Computed values

| Compound | Symmetry | Case | Functional | Result |
|---|---|---|---|---|
| titanium monophosphide (TiP) | P6$_{3}$/mmc, #194 | - | PBEsol | near-Fermi-level density of states (DOS, window half-width ≈ 0.2 eV) 0.351 states/eV per atom |
| MoSeTe | P-6m2, #187 | phosphorus atom occupying a selenium lattice site (P$_{Se}$), 1 in 8 | PBE+D3(BJ) | unit-cell parameter a 3.384 Å; unit cell dimension c 12.97 Å; avg. dopant–NN distance (3 neighbors) 2.431 Å; per-atom volume change ΔV/V$_{0}$ -1.753 % |
| wurtzite aluminum nitride | P6$_{3}$mc, #186 | neutral aluminum vacancy (V$_{Al}$), under -0.5% of biaxial strain in the (0001) plane, 36-atom cell, N-rich | MACE-MPA-0+D3(BJ) (machine-learned potential) | E$_{form}$ 5.7 eV |
| CoPt$_{3}$Si$_{4}$ | Pm, #6 | - | PBE | near-Fermi-level density of states (DOS, window half-width ≈ 0.4 eV) 0.268 states/eV per atom |
| Zn3S2Se | R3m | (11-20) surface, 7.7 Å film | PBEsol | mean nearest-neighbour distance 2.290 Å; slab thickness between the outermost nuclei 6.376 Å; smallest interatomic separation 2.242 Å |
| Al2AsP | P-4m2 | - | PBE | maximum zone-centre phonon frequency ω$_{max}$ of the modelled cell 403.8 cm⁻¹; mixing enthalpy with respect to F-43m AlP and F-43m AlAs 7.914 meV/atom |
| ZrTiNbN$_{3}$ | P3m1, #156 | - | PBEsol | near-Fermi-level density of states (DOS, window half-width ≈ 0.2 eV) 0.395 states/eV per atom |
| NaH | Fm-3m | (110) surface, 6.8 Å film | r2SCAN | computed bandgap energy 3.5 eV |